First-principles data

With B3LYP-D4/C-PCM, we obtain for the first intermediate in the aqueous cleavage of the Si-Si bond of SiH(OH)-Si on an edge of a ten-atom cage cut from silicon and capped with H, as on a (100) face (a cluster model of silicon) by OH⁻ (3 further explicit waters, etchant at 1 mol/L, associative path; at this point: adduct) a Si-Si distance (bond to the leaving group) of 2.546 Å.
With B3LYP-D4/C-PCM, we obtain for the second transition state in the aqueous oxidation of the Si-Si bond of SiH2-SiH2 in the ring SiH2(SiH2)3 (a cluster model of amorphous silicon) by peracetic acid (3 further explicit waters, etchant at 1 mol/L, multistep oxidation; at this point: Si-O forms, Si-Si breaks, O-O breaks and 2 H transfers) a Si-Si distance (bond to the leaving group) of 2.457 Å, a magnitude of the imaginary frequency of 399 cm-1, a Si-O distance (forming bond) of 2.713 Å and an angle between the forming bond and the bond to the leaving group of 41 degrees.